Task: estimate the HSE06 result for a lanthanum–fluorine defect pair (La_Hf–F_O) in ferroelectric orthorhombic HfO₂ (charge +1, spin 1/2, on the O site with 3 Hf at a mean 2.10 Å, about C1 symmetry, nucleus: O with 1 O at 2.07 Å, 2 Hf at 2.09 to 2.10 Å and 1 La at 2.31 Å, with the most spin) (remark: a lower, rearranged state exists; the electron may be partly the host's own).
Answer: principal ¹⁷O hyperfine value (smallest in size) 25.0 MHz, principal ¹⁷O hyperfine value (middle in size) 26.0 MHz, principal ¹⁷O hyperfine value (largest in size) -232 MHz and core-polarization part of the isotropic ¹⁷O hyperfine coupling 73.6 MHz

Task: estimate the transition-state theory on HSE06-D3(BJ)//r2SCAN+rVV10 result for the reaction O-W(NtBu)2(NMe2)* + H → O-W(NtBu)2* + HNMe2 (ligand's removal by a hydrogen atom; following O-H* + W(NtBu)2(NMe2)2 → O-W(NtBu)2(NMe2)* + HNMe2; the grafted W is bonded to one O of the surface) on α-cristobalite SiO₂(101) with a single-silanol surface concentration of 4.9 × 10¹⁴ cm⁻² (in-plane supercell area of 1.63 nm²) (remark: not checked against measurements; the products lie above the transition state; the surface has already gained unpaired spins).
Answer: log10 of the rate constant of crossing the barrier in s⁻¹ (from the adsorbed state, 100 °C) 7.6, log10 of the rate constant of crossing the barrier in s⁻¹ (from the adsorbed state, 200 °C) 8.7, log10 of the rate constant of crossing the barrier in s⁻¹ (from the adsorbed state, 300 °C) 9.5 and log10 of the rate constant of crossing the barrier in s⁻¹ (from the adsorbed state, 400 °C) 10.1